## Ti2FeNiSb2 (No. 160)
r²SCAN results
maximum longitudinal piezoelectric coefficient e_33*: 1.66 C/m²
maximum longitudinal piezoelectric strain coefficient: 11.3 pC/N
highest piezoelectric d constant for shear deformation: 20.1 pC/N
magnitude of the piezoelectric charge constant under hydrostatic pressure: 1.3 pC/N
piezoelectric voltage constant g_33 maximized over crystal orientation: 36.8 mV m/N
max. thickness-mode k²: 3.9 %

## LaAgSeS (R-3m), electrons
HSE06+SOC results
thermopower S with 1e+18 carriers/cm³ at 300 K: -405 μV K⁻¹
thermopower S with 1e+19 carriers/cm³ at 300 K: -216 μV K⁻¹
thermopower S with 1e+20 carriers/cm³ at 300 K: -80 μV K⁻¹
thermopower S with 1e+21 carriers/cm³ at 300 K: -46 μV K⁻¹